HSE06 predicts that Ba2Au6AlTl5 [Pm, monoclinic] has an electronic density of states near the Fermi level (within about 0.4 eV) of 0.333 states/eV per atom.
SOGGA gives Ce2Ag2O2TeS [Imma, orthorhombic] a V/N of 18.5 Å³ per atom.
r²SCAN gives rhombohedral Cr2Se3 [R-3] (-1% biaxial strain in the (0001) plane) a total magnetic moment per atom of 1.20 Bohr magnetons per atom.
r²SCAN gives Hf2O3 [C2/m, monoclinic] an incompressibility of 161 GPa.
PBEsol+DMFT gives Ti2V2CN3 [Cmmm] (+3.6% uniaxial strain along [001]) a largest long-lived d-shell local moment in the paramagnetic state of 0.357 Bohr magnetons, a largest instantaneous d-shell magnetic moment of 1.807 Bohr magnetons and a QP mass enhancement of 1.397.
r²SCAN gives CsTaN2O8 [C2/m, monoclinic] a calculated density of 4.608 g/cm^3, an avg. NN distance rNN of 1.555 Å, an a of 7.895 Å, a unit-cell parameter b of 5.030 Å, a unit-cell edge length c of 8.587 Å and a lattice parameter β (conventional cell) of 96.72 deg.
PBEsol gives Pb2CdSnS4 [Pmm2, orthorhombic] a V/N of 23.7 Å³ per atom.
HISS gives C30H20 [P-1] (at 2 GPa) a calculated bandgap of 2.21 eV.
LDA predicts that MnCu2Ga [P4/mmm] has a total magnetic moment per atom of 0.00 Bohr magnetons per atom.
r²SCAN predicts that PdNiAu6 [I4/mmm, tetragonal] (ε_biax = +2% in the (001) plane) has an a of 4.182 Å, a unit-cell edge length c of 15.05 Å, a calculated density of 17.00 g/cm^3, an avg. NN distance rNN of 2.770 Å, a shortest center-to-vertex distance in the Au coordination polyhedron of 2.728 Å and a longest center-to-vertex distance in the Au coordination polyhedron of 2.957 Å.
optB86b-vdW+SOC predicts that MnFe2Ga [P4/mmm] has an electronic density of states near the Fermi level (within about 0.2 eV) of 0.863 states/eV per atom, a largest on-site spin moment of 2.091 Bohr magnetons and a highest atom-resolved orbital moment mL in absolute value of 0.056 Bohr magnetons.
EV93 gives WHf3S4Se4 [Cc] an electronic density of states near the Fermi level (within about 0.4 eV) of 0.446 states/eV per atom.